Computed values

r2SCAN meta-GGA predicts that Sr2RuPbO6 (space group C2/m) (remark: doubtful: it includes the strain energy of another functional's geometry) has a mixing enthalpy with respect to Cmcm SrRuO3 and Cmcm SrPbO3 of -6.895 meV atom⁻¹.